Computed values

1. Ag14Hg7RuSi6O28 (C2): r2SCAN (remark: the magnetic order is undecided) magnetic moment 0.0 Bohr magnetons per atom
2. AlWCN (P6_3mc, no. 186): r2SCAN r2SCAN-calculated ε_inf 12.82